{"compound": "AlH(CH3)2* on Al/Co-terminated CoAl(110) precovered with 6.6 CO/nm²", "system": "supercell area of 0.91 nm²", "method": "optB88-vdW//rev-vdW-DF2", "remark": "the same calculation in rev-vdW-DF2 missed its lab check on clean surfaces; an adsorbed state may be short-lived; it may split as it lands", "change in adsorption energy relative to the clean surface (positive = weaker binding) [eV]": 0.53}
{"compound": "the product complex of the gas-phase abstraction Co(tmeda)Cl2 + OH → Co(CH3N(CH3)CH2CHN(CH3)CH3)Cl2 + H2O", "system": "triplet; tmeda: tetramethylethylenediamine", "method": "PBE0-D3(BJ)//ωB97X-D3(BJ)", "remark": "not checked against measurements; spin-contaminated", "enthalpy minus the summed enthalpies of the isolated reactants, all at 298 K [kJ/mol]": -155.9}